crystal & system & theory & remark & result \\
\hline
silicon monovacancy near the interface of Si3N4 with the (111) face of silicon & 3.7 Å into the Si from interface 1, Si coordination 4 & DFT-HSE06 & one site in one model; a metastable level; the defect moves or rebonds away from this site; this method missed its lab check; includes rebonding & vertical level above valence band of Si (charge +2 to +1) 0.18 eV; relaxation energy after the vertical transition (charge +2 to +1) 0.01 eV; vertical level above valence band of Si (charge +1 to +2) -0.37 eV; relaxation energy after the vertical transition (charge +1 to +2) 0.54 eV; mass-weighted displacement ΔQ between the charge states (+2/+1) 5.7 amu^½ Å \\
oxygen vacancy near the SiO2/Si(111) interface & a-SiO2 side, 2.5 Å from interface 2, site with 2 Si nearest neighbors & DFT-HSE06 & one site in one model; a metastable level; the carrier is trapped on other atoms nearby; its rebonding leaves an atom further out short of a bond; the defect moves or rebonds away from this site; this method missed its lab check; includes rebonding & vertical level above valence band of Si (charge +1 to +2) 0.08 eV; relaxation energy after the vertical transition (charge +1 to +2) 0.40 eV \\